{"formula": "N on O's site in amorphous InGaZnO4", "case": "at an O site originally bonded to Ga at 1.85 Å, Ga at 1.86 Å, Zn at 2.11 Å", "xc": "HSE", "remark": "a learned potential made the glass; not checked against measurements, and a related check on crystals missed; a single hole may be bound too weakly; one site in one model; includes a lasting rearrangement of the glass", "transition level below conduction band (+1/0) [eV]": 0.63, "transition level above valence band (+1/0) [eV]": 1.75}